formula, system, theory, E_vac − EF [eV]
B2 BeNi(1 1 0), 7.3 Å film, DFT (PBEsol), 5.19